DFT-r2SCAN predicts that Li₃Pt₂In₃ (space group R3m) has a DOS(E_F) of 0.30 per eV per atom.
DFT-r2SCAN gives Ni₃Pt₂Zn₄ (space group C2/m) a DOS(E_F) of 0.47 per eV per atom.
DFT-r2SCAN predicts that MoCo2Rh (space group Ama2) has a DOS(E_F) of 0.61 per eV per atom.
DFT-r2SCAN predicts that TiAgAu₂ (space group P4/mmm) has a DOS(E_F) of 0.53 per eV per atom.
DFT-r2SCAN predicts that Au4Sn2Sb (space group P21/m) has a DOS(E_F) of 0.42 per eV per atom.
DFT-r2SCAN predicts that YPd4Sn (space group Pbam) has a DOS(E_F) of 0.47 per eV per atom.
DFT-r2SCAN gives Ca₄NiSn₈ (space group Pmm2) a DOS(E_F) of 0.49 per eV per atom.
DFT-r2SCAN gives Y₂MgRh₂ (space group Immm) a DOS(E_F) of 0.52 per eV per atom.
DFT-r2SCAN predicts that Y₄CoNi₃ (space group Pmm2) has a DOS(E_F) of 0.72 per eV per atom.
DFT-r2SCAN gives MgRh5Zn6 (space group Immm) a DOS(E_F) of 0.28 per eV per atom.
DFT-r2SCAN gives Y3RhIr2In2Sn (space group Amm2) a DOS(E_F) of 0.64 per eV per atom.
DFT-r2SCAN predicts that YAu₄Al₈Si (space group I4/mmm) has a DOS(E_F) of 0.25 per eV per atom.
r2SCAN+rVV10 gives Ba2Pd4GeBi3 (space group P-4m2) a DOS(E_F) of 0.54 per eV per atom.
DFT-r2SCAN predicts that La₂PdZrS₅ (space group Cmc2₁) has a DOS(E_F) of 0.058 per eV per atom.
r2SCAN+rVV10 predicts that K4LiCe3Se8 (space group R-3m) has a DOS(E_F) of 0.92 per eV per atom.
DFT-r2SCAN gives MgZn₄Sn (space group F4̄3m) a DOS(E_F) of 0.32 per eV per atom.